Calculated properties

We ran PBEsol on C7Ta6Zr [C2/m, no. 12] (+3% biaxial strain in the (001) plane, other dimensions held) and found that its density of states within about 0.4 eV of the Fermi level is 0.317 states/eV per atom, its energy relative to the unstrained cell is 45.70 meV/atom and its mean in-plane stress, positive in tension is 20.44 GPa.
We ran PBEsol on CaTiIrAl [P4/nmm] (remark: doubtful) and found that its density of states within about 0.4 eV of the Fermi level is 0.466 states/eV per atom.
When S4Se2Sn2W [P1, no. 1] (P1 order) is calculated with rVV10, the density of states within about 0.4 eV of the Fermi level is 0.250 states/eV per atom and the energy relative to the C2/m order is -61.08 meV/atom.
When S8TaV2W [Pmm2, no. 25] (spins ferromagnetic) is calculated with r2SCAN+D3(BJ), the density of states within about 0.4 eV of the Fermi level is 0.274 states/eV per atom, the spin polarisation near the Fermi level is -27.93 % and the largest spin moment on one atom is 1.307 μB.
When Al2W2O7 [C2/m] (at 2.5 GPa) is calculated with LDA+SOC, the density of states within about 0.4 eV of the Fermi level is 0.253 states/eV per atom.
When Mo3ReSn4W4 [Amm2, no. 38] (+1.5% biaxial strain in the (100) plane) is calculated with SCAN+rVV10, the density of states within about 0.4 eV of the Fermi level is 0.410 states/eV per atom.
When MnPd4Sc5 [P4/mmm, no. 123] (spins alternating (110) planes) is calculated with r²SCAN, the density of states within about 0.4 eV of the Fermi level is 0.756 states/eV per atom.
We ran r2SCAN+D3(BJ) on C14H10N4S4 [C2/m] (-2.4% uniaxial strain along [001]) and found that its density of states within about 0.4 eV of the Fermi level is 0.168 states/eV per atom, its energy relative to the unstrained cell is 1.106 meV/atom and its uniaxial stress, positive in tension is -1.585 GPa.
We ran r²SCAN on Hf5Si3 [P63/mcm, no. 193] (on the lattice of Ti5Si3) and found that its density of states within about 0.4 eV of the Fermi level is 0.369 states/eV per atom.
When Hf3PtSe8 [P-3m1, no. 164] (-4.5% biaxial strain in the (0001) plane) is calculated with rev-vdW-DF2, the density of states within about 0.4 eV of the Fermi level is 0.189 states/eV per atom, the energy relative to the unstrained cell is 47.33 meV/atom and the mean in-plane stress, positive in tension is -6.988 GPa.
When La4Se3Si3Y2 [C2/m, no. 12] is calculated with r2SCAN+SOC, the density of states within about 0.4 eV of the Fermi level is 0.346 states/eV per atom.
We ran HSE06 on Co2Ni5Pt4 [Cm, no. 8] and found that its density of states within about 0.4 eV of the Fermi level is 0.345 states/eV per atom, its spin polarisation near the Fermi level is -39.81 % and its largest spin moment on one atom is 2.308 μB.